DFT results

We ran r2SCAN meta-GGA on the (100) surface of Cu3In in I4/mmm (7.6 Å film) and found that its work function is 4.46 eV.

We ran HSE12s on the (110) surface plane of Hf$_2$ZrCo$_3$ in P4/mmm, no. 123 (thickness t = 6.6 Å) (remark: doubtful) and found that its work function is 3.97 eV.